Calculated properties

Calculations on RaSr(O2)2 (space group C2/m) with r2SCAN+rVV10 yield a ρ_calc of 6.27 g/cm³, an energy above the lowest-energy combination of other phases of 64 meV/atom and an E_coh per atom of 4.54 eV per atom.